Compound, Symmetry, Case, Method, Remark, Surface energy [J/m²]
SrPt7(SO4)8, P-1, (01-1) surface, r2SCAN, may be polar, 0.57